DFT results

orthorhombic samarium oxyfluoride (SmOF) in Pnma, orthorhombic / DFT-r2SCAN / magnetic moment 1.7 μB per atom